DFT-PBEsol predicts that Cd substituting for Mg in Mg2Al5 [I4/mmm] (1 in 10) has a substitution energy of 0.16 eV.
AM05 predicts that oxygen-site nitrogen (site 3 of 3) in GeSi$_{2}$O$_{6}$ [C2, No. 5] (x_N = 4.17%) has a net spin moment of the cell of 1 μB and a largest spin moment on one atom of 0.745 μB.
PBE+D3(BJ) gives a sheet of PtS2 [P-3m1] (3 layers) a mean distance to the nearest neighbour of 2.389 Å, a height between the outermost atoms of 11.92 Å and a mean spacing of the layers of 4.733 Å.
DFT (LDA) predicts that P substituting for S (site 3 of 4) in WMoS4 [P-3m1] (1 in 32) (remark: doubtful: it includes the strain energy of another functional's geometry) has a substitution energy of 1.91 eV.
r2SCAN+D3(BJ) predicts that In$_{4}$AlGa$_{3}$P$_{4}$As$_{4}$ [P1, No. 1] has a computed band gap of 1.04 eV.
DFT-HSE06 gives a neutral vacant aluminum site in Ga$_{2}$AlSb$_{3}$ [I-4m2, No. 119] (biaxially strained by -1% in the (001) plane, cell of 30 atoms) (remark: doubtful: the k-mesh, or the interpolation on it, may be too coarse) a net spin moment of the cell of 2.991 μB and a largest spin moment on one atom of 0.181 μB.
DFT-PBE gives the (110) surface plane of zinc-blende hafnium(IV) carbide [F-43m, No. 216] (3.5 Å thick film) an ionization potential of 3.75 eV.
DFT-PBEsol predicts that a neutral vacant yttrium site (site 3 of 3) in Y$_{3}$Sc$_{4}$InN$_{8}$ [Pm, No. 6] (supercell size: 32 atoms) (remark: doubtful: the moment doesn't fit the electron count, so bands are partly filled on this k-mesh) has a net spin moment of the cell of 1.644 μB and a largest spin moment on one atom of 0.265 μB.
optB88-vdW gives neutral copper on the indium site in ScCu$_{2}$InO$_{4}$ [P-3m1, No. 164] (-1% biaxial (0001) strain, 32-atom supercell, elemental reference states) (remark: doubtful: it includes the strain energy of another functional's geometry) a defect formation energy of 2.43 eV.
DFT-PBEsol predicts that Cu3TaSeS3 [R3m] has a volume of 20.5 Å³ per atom.
PBE+D3(BJ) gives a 2D sheet of ordered Sb$_{2}$S$_{1.5}$Te$_{1.5}$ [Cm, No. 8] (1L) (remark: doubtful) an ionization potential of 4.91 eV.
optB88-vdW predicts that a 2D sheet of NbSe$_{2}$Br$_{2}$ has an electron affinity of 4.36 eV.